Computed values

C15 Au2Bi was studied in r2SCAN, where its interband part of Im ε(ω) at a photon energy of 0.5 eV equals 24, its interband part of Im ε(ω) at a photon energy of 0.75 eV equals 26, its interband part of Im ε(ω) at a photon energy of 1 eV equals 31, its interband part of Im ε(ω) at a photon energy of 1.25 eV equals 34, its interband part of Im ε(ω) at a photon energy of 1.5 eV equals 28 and its interband part of Im ε(ω) at a photon energy of 2 eV equals 22.